First-principles data

interface model 2 of SiO₂ on Si(111), Si dangling bond (backed by three Si, a centre of the Pb family) near the interface, 1.6 Å from interface 1 on the Si side by HISS (remark: one site in one model; shallow levels aren't counted) -> stable charge state q for EF = EV (Si) 1 e, most stable charge state for a Fermi level at the Si conduction-band edge -1 e